First-principles data

strontium gallium uranium oxide (Sr2GaUO6) [#14]
functional: r²SCAN+U
ΔE_f: -3.15 eV atom⁻¹

ScV2Al20 [Fd-3m]
functional: r²SCAN
V_zz(Sc): 0.00 ×10²¹ V/m²
V_zz(V): -2.61 ×10²¹ V/m²
EFG asymmetry parameter η at the V site: 0.00
absolute value of eQV_zz/h at the vanadium nucleus: 3.28 MHz
highest NQR transition frequency for V: 0.704 MHz